At the r2SCAN+U level, Ni₂Sr₃O₆ (R3̄c) shows an other spins edge below the valence band top of 0.06 eV and an other spins edge above the conduction band bottom of 0.07 eV. At the r²SCAN level, LaIrSiN (P4/nmm) shows a colour CIELAB (L*) of 62, a colour CIELAB (a*) of 2, a colour CIELAB (b*) of -7 and a colour CIELAB (C*) of 7. At the r2SCAN shifted to the HSE06 gap level, CaSbF₅ (Cc) shows a refractive index at long wavelengths of 1.56, an electronic permittivity of 2.42, a refractive index at 589 nm of 1.57, a birefringence at long wavelengths of 0.058, a birefringence at 589 nm of 0.064 and a Abbe number of 43. At the r2SCAN+U level, VMgCaF₆ (P3̄1c) shows a magnetisation of 0.30 T. At the r2SCAN+U level, Fe₂OBr₂ (Fddd) shows an electron mass (along c) of 1.1 m_e, an electron mass (along a) of 1.9 m_e and an electron mass (along b) of 2.5 m_e. According to r²SCAN, ZrTi2O6 (P1) has a bulk over shear modulus of 2.60, a longitudinal sound speed of 7.46 km/s, a transverse sound speed of 3.76 km/s, a mean sound speed of 4.22 km/s, a Debye temperature of 566 K and a minimum lattice thermal conductivity of 1.7 W/(m K). At the r²SCAN level, Sr4Sn5Si2 (P2/m) shows a plasma frequency of 3.00 eV, a rms Fermi velocity of 4.85 ×10⁵ m/s, a resistivity times mean free path of 28.3 ×10⁻¹⁶ Ω m², a lowest plasma frequency of 2.64 eV, a highest plasma frequency of 3.38 eV and a resistivity times mean free path along best axis of 25.0 ×10⁻¹⁶ Ω m². According to r²SCAN, IrPd3Ge4 (Pm) has a reflectance (450 nm) of 50 %, a reflectance (550 nm) of 51 %, a reflectance (633 nm) of 51 % and a reflectance (650 nm) of 51 %. At the r²SCAN level, Am₄Al₆PoO₁₂ (I4̄3m) shows a volume of 18.0 Å³ per atom. According to r2SCAN+rVV10, UTl₂O₂Cl₄ (C2/m) has a formation energy of -2.04 eV per atom. At the r²SCAN level, SnIr₂Ba₂ (C2/c) shows an elastic constant (C44) of 26.4 GPa, an elastic constant (C55) of 31.9 GPa, an elastic constant (C66) of 36.9 GPa, an elastic constant (C15) of -8.6 GPa, an elastic constant (C25) of -1.8 GPa and an elastic constant (C35) of -2.6 GPa. At the r2SCAN+U level, Tl2YNpCl8 (P2/m) shows an electrons per atom (filled shells, Tl 6s) of 1.9, a band centre from the valence band top (filled shells, Tl 6s) of -3.98 eV, an electrons per atom (filled shells, Tl 6p) of 0.7, an electrons per atom (filled shells, Y 4d) of 1.6, an electrons per atom (filled shells, Np 6d) of 1.6 and an electrons per atom (filled shells, Np 5f) of 4.2. At the r²SCAN level, Nb₂ZrCa₃N₆ (C2/m) shows a states at the Fermi level per eV per atom of its element (Ca 3d) of 0.16, a states at the Fermi level per eV per atom of its element (Zr 4d) of 0.37, a states at the Fermi level per eV per atom of its element (Nb 4d) of 0.94 and a states at the Fermi level per eV per atom of its element (N 2p) of 0.13. At the r²SCAN level, La₂C₂F (C2/c) (remark: metallic, and in good metals electrons carry most of the heat) shows a bulk over shear modulus of 2.17, a longitudinal sound speed of 4.15 km/s, a transverse sound speed of 2.21 km/s, a mean sound speed of 2.47 km/s, a Debye temperature of 275 K and a minimum lattice thermal conductivity of 0.66 W/(m K). At the r²SCAN level, HgMgF₆ (R3̄) shows a sizes of spin moments (with spin-orbit coupling, Hg) of 0.60 μB, a sizes of spin moments (with spin-orbit coupling, F) of 0.22 μB and a net spin moment (with spin-orbit coupling) of 1.96 μB per formula unit. According to r²SCAN, Ga₂Ir₃Mg₂ (R3̄m) has a resistivity times mean free path along worst axis of 18.8 ×10⁻¹⁶ Ω m².